[r2SCAN+rVV10] bare W(110), reaction Hf(NMe2)4 → Hf(NMe2)3* + NMe2* (Hf(NMe2)4 = tetrakis(dimethylamido)hafnium) at a full inhibitor layer of benzenethiol (bound by PhSH → C6H5* + S* + ½ H2; 2.0 per nm²), 1.48 nm² cell (remark: the inhibitors move aside, over an unknown barrier): Bader charge of the reacting W atom at the transition state = 0.12 e, Bader charge of the reacting Hf atom at the transition state = 2.39 e, Bader charge of the reacting N atom at the transition state = -1.21 e